Computed values

Compound, Case, Functional, Result
homogeneous gas-phase protolytic reaction between Mo(CH3O)2F4 and CH3OH producing Mo(CH3O)3F3 and HF, -, ωB97X-D3(BJ), length of the newly formed H–F bond in the second product 0.93 angstrom; MBO of the newly formed H–F bond in product 2 0.97
the reactant complex of the gas-phase protolysis Ta(OH)F4 + H2O → Ta(OH)2F3 + HF, singlet, ωB97X-D3(BJ), H-F bond distance (bond that forms during the reaction) 2.50 angstrom; Mayer bond order of the H–F bond formed in the reaction 0.00
the transition state of the gas-phase protolysis WF6 + HBr → WBrF5 + HF, singlet path, ωB97X-D3(BJ), H-F distance (forming bond) 1.27 angstrom; Mayer bond order between the bond-forming H and F atoms 0.30